Simulation summary

compound, space group, case, theory, remark, result
loss of OH from IrO(OH) to give IrO in the gas phase, -, -, B2GP-PLYP-D3(BJ)//ωB97X-D3(BJ), not checked against measurements; a ground state's spin is unsure, BDE(0 K) 4.66 eV
the aqueous cleavage of the Ta-O bond of TaO(OH)2-OTaO(OH)2 (a cluster model of Ta2O5) by HF, -, "3 further explicit waters, etchant at 1 mol/L, a path on which the metal first binds the new group", ωB97M-V/C-PCM//B3LYP-D4, "this method missed its lab check; includes the metal's uptake of water; the metal may hold too few waters; forms with a further bridge, which can be much lower, were left out", "ΔGRC relative to isolated reactants (T = 25 °C) -82.2 kJ/mol; Gibbs free energy of the first transition state (Ta-F bond formation) relative to the separated reactants at 25 °C -47.7 kJ/mol; relative free energy ΔG of IM1 at 25 °C (bond still intact, new ligand other than water at the metal centre, separated reactants taken as zero) -185.4 kJ/mol; ΔG(TS2, 2 H transfers) vs. separated reactants at 25 °C -89.3 kJ/mol; ΔG of the second intermediate vs. separated reactants (bond intact, new ligand other than H2O on the metal, 25 °C) -143.1 kJ/mol; Gibbs free energy of TS3 (Ta-O bond cleavage) relative to the separated reactants at 25 °C -62.0 kJ/mol"
CO loss from cyclo[C(CCO)CCHCHCH]* on Rh(211) to give cyclo[C(C)CCHCHCH]* and CO*, -, -, optB88-vdW//rev-vdW-DF2, the same calculation in rev-vdW-DF2 missed its lab check, "ETS − EIS, with the adsorbed reactant as initial state 0.41 eV"
aqueous-phase Ge–H bond breaking by F⁻ attack on a Ge(GeH₃)₃–H cluster representing germanium, -, "3 extra explicit H2O, [etchant] = 1 M, direct route, no adduct", ωB97M-V/SMD//B3LYP-D4, this method missed its lab check, "ΔGRC relative to isolated reactants (T = 25 °C) 33.4 kJ/mol; Gibbs free energy of activation for Ge–F bond formation, Ge–H bond cleavage and H transfer at 25 °C relative to the separated reactants 178.2 kJ/mol; relative Gibbs energy of the post-reaction complex (25 °C, separated reactants as zero) 68.4 kJ/mol"
OH-terminated amorphous HfO₂ (6.7 OH nm⁻²), -, "MoCl5 adsorbed on a full inhibitor layer of butanethiol (bound by BuSH + OH* → C4H9S* + H2O; 3.3 per nm²), 1.19 nm² supercell, gas pressure 10 Pa", transition-state theory on r2SCAN+rVV10, not checked against measurements; one patch of a glass that a learned potential made; with estimated vibrations, "base-10 logarithm of the equilibrium fractional coverage of the intact adsorbate at 400 °C, without reactions -3.2"
C11b MoSi₂ (112)[11̄0] symmetric tilt GB with S on Si sites, -, 4.89 at/nm² of solute, PBEsol + Landauer transport, "the same calculation in r2SCAN missed its lab check on pure metals' clean boundaries; may not be converged; sensitive to the cell, as the crystal has few channels", added area-specific resistance vs. the undoped boundary -3.8 fΩ m²; AR 9.87 fΩ m²; average electron reflection coefficient 58.8 %; Landauer conductance per unit area 0.05955 ×10¹⁵ S/m²
amorphous gallium zinc oxide with an atomic Ga:Zn ratio of 2:1, -, "Ga atom (bonded to 4 O; 3.52 Å from the defect) at interstitial H (charge +1; as a hydroxyl; nearest metals Ga at 2.4 Å, Zn at 2.5 Å, Ga at 2.7 Å, Ga at 2.8 Å and Zn at 2.8 Å)", HSE06 on r2SCAN geometries, such values missed their lab check; a learned potential made the glass, ⁷¹Ga NMR quadrupolar coupling parameter C_Q 23.1 MHz
cubic CdS, "F4̄3m, no. 216", interstitial titanium (Tiᵢ), DD-RSH-CAM, a lower state may be missing; this method missed its lab check on levels, 300 K emission peak width (FWHM) for capture of a CBM electron by the +3 charge state 0.46 eV
amorphous InGaZnO4 (cooled at 3 K/ps), -, "In atom (with a share of the trapped electrons; neighbours O at 2.14, 2.29 and 2.37 Å; H at 2.16 Å; nearest metal In at 2.96 Å; 1.62 Å from the defect) at an O vacancy holding one H (charge -1; as H on metal; the missing O was bonded to 3 In; nearest metals In at 1.6 Å, In at 2.1 Å, In at 2.2 Å, Ga at 2.9 Å and Ga at 3.5 Å)", r2SCAN ΔSCF, "not checked against measurements; a learned potential made the glass; metals trap two of the electrons, and in HSE06 such forms are almost never as stable as charge +1; without the cell's charged background, about 0.2 eV higher per unit of positive charge", In 3d BE shift vs. mean In BE of the defect-free film -0.37 eV
O vacancy near the Al₂O₃/cation-terminated In₀.₅Ga₀.₅As(001) interface, -, "0.1 Å into the In0.5Ga0.5As from interface 1, the upper cation-terminated (001) face of In0.5Ga0.5As against Al2O3, total charge 0, reaction: the O vacancy + H2 → 2 H on its cations", RPBE + transition-state theory with a kT/h prefactor, one path at one site in one model; an end point may not be fully relaxed; the path dips below its end; not checked against measurements, zero-point-corrected log10 of the reverse reaction rate in s⁻¹ at 125 °C 5.2; zero-point-corrected log10 of the reverse reaction rate in s⁻¹ at 400 °C 8.6
"amorphous mixed oxide of indium, gallium and zinc in the atomic proportions 4:2:3", -, "In atom (neighbours O at 2.05, 2.06, 2.16, 2.25, 2.37 and 2.51 Å; nearest metal Zn at 3.24 Å; 2.63 Å from the defect) at interstitial H (charge +1; as a hydroxyl; nearest metals Ga at 2.5 Å, In at 2.5 Å, In at 2.6 Å, Ga at 2.7 Å and In at 2.8 Å)", DFT-r2SCAN, "such values missed their lab check, which had only other elements; a learned potential made the glass", ¹¹⁵In quadrupolar coupling constant C_Q -346 MHz; asymmetry parameter of the nuclear quadrupole interaction 0.71
AlHF₂(a) → AlHF(a) + F(a) on the Al-terminated (110) face of Al₃Ta, -, -, harmonic transition-state theory on r2SCAN+rVV10//rev-vdW-DF2, the same calculation in rev-vdW-DF2 missed its lab check on barriers, "log10 of the forward rate coefficient in s⁻¹ at 200 °C 4.8; log10 of the forward rate coefficient in s⁻¹ at 300 °C 6.3; log10 of the forward rate coefficient in s⁻¹ at 400 °C 7.3; log10 of the site-normalized backward rate constant in s⁻¹ at unit coverages, 300 °C 13.0; log10 of the reaction probability per gas-surface collision at 300 °C 0.0"
"N vacancy near the interface, SiO₂ on Si₃N₄", -, "distance to interface 1 = 4.6 Å, in a-Si₃N₄, Si coordination number 3", DFT-HSE06, one site in one model, "total spin magnetisation in charge state 0 1 μB; minimum Si–Si distance across the vacancy (q = 0) 2.16 angstrom; largest atomic Hirshfeld spin population, on Si, charge state 0 0.50 μB"
β-Si3N4(0001) with 6.0 F and 6.0 NH per nm², -, surface N atom (bonded to H and 2 Si; 1.3 Å below the surface's top heavy atom; one of 9 alike), r2SCAN on r2SCAN+rVV10 geometries, -, "N Bader charge (ground state) -1.98 e; final-state partial charge on N from Bader analysis, including the charge of the core hole -1.57 e"
silicon dangling bond back-bonded to one silicon and two germanium atoms near the interface of HfO₂/SiO₂ on Si₀.₇₅Ge₀.₂₅(001) biaxially strained to match silicon, -, "0.6 Å into the Si0.75Ge0.25 from interface 4, the lower (001) face of Si0.75Ge0.25 against SiO2, total charge 0, reaction: Si• + H2 → Si-H + H", DFT-HSE06, "one path at one site in one model; the released atom ends up bonded, not free; an end point may not be fully relaxed; more than one step, with one saddle converged; this method missed its lab check", barrier for the forward reaction 1.03 eV
MoCl₄/H₂O thermal ALD process for Mo on Mo(321), -, "doses: 10 Pa for 2 s then 100 Pa for 10 s, with 5 s purges", a mean-field microkinetic model on rev-vdW-DF2 (worse than guessing on published processes), "this model missed its lab check; every site acts as a step edge in the model; saturation is unsure, as dense layers rebuild the surface; no growth of Mo, with solid MoCl2 favoured; that may be false, as this functional puts deposition too far uphill", net Mo GPC at 100 °C 0.00 atoms/nm²; net Mo GPC at 200 °C 0.00 atoms/nm²; net Mo GPC at 300 °C 0.00 atoms/nm²
gaseous GeCl4(NHMe2)⁻, -, "doublet, anion of: tetrachloro(dimethylamine)germanium", ωB97X-D3(BJ), -, energy of zero-point vibrations 2.710 eV
reaction [GeF₅(H₂O)]⁻ + F⁻ ⇌ [GeF₆]²⁻ + H₂O in aqueous solution, -, -, r2SCAN-D4/SMD//B3LYP-D4 with no outer waters, the same calculation in ωB97M-V/SMD missed its lab check; the method's mean absolute error on like measurements is 8.8 log units, common logarithm of the equilibrium binding constant at 25 °C 17.5
amorphous indium zinc oxide with an atomic In:Zn ratio of 1:1, -, "In atom (neighbours O at 2.11, 2.12, 2.14, 2.15 and 2.16 Å; nearest metal Zn at 3.19 Å; 2.42 Å from the defect) at interstitial H (charge +1; as a hydroxyl; nearest metals Zn at 2.2 Å, Zn at 2.3 Å, In at 2.4 Å, Zn at 2.8 Å and In at 2.9 Å)", r2SCAN ΔSCF, "not checked against measurements; a learned potential made the glass; without the cell's charged background, about 0.2 eV higher per unit of positive charge", In 3d BE shift vs. mean In BE of the defect-free film 0.07 eV
aqueous cleavage of the Si-O bond of Si(OH)3-OCH3 (a cluster model of deposited SiO2) by HF, -, "associative attack at 1 molar etchant, with 3 more water molecules included explicitly", PBE0-D3(BJ)/SMD//B3LYP-D4, this method missed its lab check; the change with temperature is unreliable, per-bond log10 TST rate (rate in s⁻¹) for 1 M etchant at T = 80 °C 1.6
rhombohedral YOF, "R3̄m, no. 166", interstitial molybdenum (Moᵢ), DFT-r2SCAN, this charge state isn't settled, dNN(Mo–O) at q = +6 1.92 angstrom; dNN(Mo–O) at q = +5 1.90 angstrom; dNN(Mo–O) at q = +4 2.06 angstrom; dNN(Mo–O) at q = +3 2.19 angstrom; dNN(Mo–O) at q = +2 2.24 angstrom; dNN(Mo–O) at q = +1 2.25 angstrom
ordered In₀.₁₂₅Al₀.₈₇₅N, "Cm, no. 8", "interstitial cobalt (Coᵢ), alloy with ordered site occupancies", G0W0@r2SCAN + r2SCAN relaxation energies, a lower state may be missing; less sure for a partly filled d or f shell; an unsure finite-size correction; the host's gap may be too narrow; not converged with the cell's size; not checked against measurements, E(3+/2+) - E_VBM 1.11 eV
amorphous SiO2 with 4.1 OH per nm², -, "reaction [C2H3O2]* + Zr(NMe2)4 → NMe2* + [C2H3O2]Zr(NMe2)3 (Zr(NMe2)4 = tetrakis(dimethylamido)zirconium) at a full inhibitor layer of acetic acid (bound by AcOH + OH* → C2H3O2* + H2O; 3.4 per nm²), 1.45 nm² cell", HSE06-D3(BJ)//r2SCAN+rVV10, not checked against measurements; one patch of a glass that a learned potential made; the slab has a lower form, "reaction energy with the products still adsorbed, referenced to the separated reactants -1.46 eV; reaction energy from the separated reactants to the separated products -0.54 eV"
gas-phase reaction Al(N(CH3)2)2(EtCp) → AlH(N(CH3)2)(EtCp) + CH3NCH2, -, -, ωB97M-V//PBE0-D3(BJ), this method missed its lab check on main-group barriers, activation enthalpy at 298 K (one step) 182.0 kJ/mol